Calculated properties

BaMg2P2O8 (space group P-3), -3% biaxial strain in the (0001) plane by r²SCAN → energy relative to the unstrained cell 10.66 meV/atom, mean in-plane stress, positive in tension -3.484 GPa
SrAg2SnS3Se (space group P1), -1.5% uniaxial strain along [010] by GGA-PBEsol → energy relative to the unstrained cell 0.632 meV/atom, uniaxial stress, positive in tension -0.520 GPa
MgSnP2O8 (space group C2/m), +1% biaxial strain in the (010) plane by GGA-PBEsol → energy relative to the unstrained cell 0.648 meV/atom, mean in-plane stress, positive in tension 1.345 GPa
Ir3Fe3Cu2 (space group Cmmm), -2.4% biaxial strain in the (001) plane by PET-OMat-S (machine-learned potential) → energy relative to the unstrained cell 14.09 meV/atom, mean in-plane stress, positive in tension -7.388 GPa